* ZrV3Ru4 in #229: AM05 (remark: doubtful: it includes the strain energy of another functional's geometry) energy of mixing from VRu and ZrRu in the Pm-3m structure 90.64 meV/atom
* Ba2Al3GaO8 in #1: HSE06 hybrid DFT bulk modulus 86 GPa
* LaAuOS in #67: r2SCAN meta-GGA computed smallest direct gap 1.373 eV
* CdZrF6 in #225: GGA-PBEsol volume 18.8 Å³ per atom
* RbCdYBr3Cl3 in #1: DFT-LDA (remark: doubtful: it includes the strain energy of another functional's geometry) energy of mixing from RbCdYBr6 and RbCdYCl6 in the P312 structure -1.673 meV/atom
* LuSbO4 in #88: GGA-PBEsol (remark: doubtful: the cell is unstable against strain in DFT) elastic constant C11 285.0 GPa, elastic constant C12 137.9 GPa, elastic constant C13 77.18 GPa, elastic constant C33 231.6 GPa, elastic constant C44 25.91 GPa
* BSb in P42/mnm: r2SCAN meta-GGA (remark: doubtful) mean electronic relative permittivity 10.33, long-wavelength refractive index (mean over directions) 3.213
* MgZn4Se4Te in #44: PET-MAD-S 1.6 (machine-learned potential) volume 24.5 Å³ per atom
* HfZrMo4 in F-43m: HSE06 hybrid DFT (remark: without LO-TO splitting) highest zone-center phonon frequency 331 cm⁻¹
* ZnMoSe4 in #13: GGA-PBEsol density of states within about 0.4 eV of the Fermi level 0.497 states/eV per atom
* CuAu-ordered AlGaN2: PET-OMat-S (machine-learned potential) formation energy -0.98 eV per atom
* Mg2AlIn3O8 in R-3m: MACE-MPA-0 (machine-learned potential) lowest optical phonon at the zone centre (negative if imaginary) 80.26 cm⁻¹
* AgAl2O3Cl in #8: MGGAC computed smallest direct gap 2.848 eV
* V in #191: r2SCAN meta-GGA density 6.297 g/cm³, mean distance to the nearest neighbour 2.368 Å, lattice constant a 4.433 Å, lattice constant c 2.368 Å, mean distance from the V site to its first shell of neighbours 2.701 Å [experiment: V (bcc, Im-3m): density = 6.11 g/cm³]
* BaHfN2O8 in #12: r2SCAN meta-GGA lowest optical phonon at the zone centre (negative if imaginary) -76.24 cm⁻¹, mean electronic relative permittivity 3.219, long-wavelength refractive index (mean over directions) 1.794
* Ba2SeH2 in #164: MACE-MPA-0 (machine-learned potential) lowest optical phonon at the zone centre (negative if imaginary) 70.07 cm⁻¹
* BeZn3S3Te in #156: QSGW computed smallest direct gap 2.082 eV
* NaFePb2O6 in #146: PBEsol+DMFT largest lasting moment of a d shell in the paramagnet 2.878 μB, largest instantaneous moment of a d shell 3.134 μB
* BeZnSeTe in P3m1: r2SCAN meta-GGA formation energy -0.67 eV per atom
* Ca2PdCuP2 in P-6m2: vdW-DF-cx volume 18.9 Å³ per atom
* LaSc2Ga3 in P4/mmm, -1.6% biaxial strain in the (001) plane: GGA-PBEsol (remark: without LO-TO splitting) highest zone-center phonon frequency 229 cm⁻¹
* Al4PAs3 in #38, pressurized to 6 GPa: r2SCAN meta-GGA lattice constant a 3.892 Å, lattice constant b 7.783 Å, lattice constant c 11.00 Å, density 3.624 g/cm³, mean distance to the nearest neighbour 2.365 Å, shortest distance from As to its first shell of neighbours 2.387 Å
* Hf6PtAl2 in #189, -2% (11-20) biaxial strain: GGA-PBEsol (remark: without LO-TO splitting) highest zone-center phonon frequency 329 cm⁻¹
* Cu3Ni2 in #12: GGA-PBEsol density 9.362 g/cm³, mean distance to the nearest neighbour 2.398 Å, lattice constant a 11.45 Å, lattice constant b 3.998 Å, lattice constant c 2.423 Å, β of the conventional cell 100.0 °